DFT results

Mo1 N12 W1 Zr6 [Cm]; HSE06 hybrid DFT; mean interatomic distance between tungsten and its 4 nearest neighbouring atoms: 1.853 Å; mean interatomic distance between molybdenum and its 4 nearest neighbouring atoms: 1.841 Å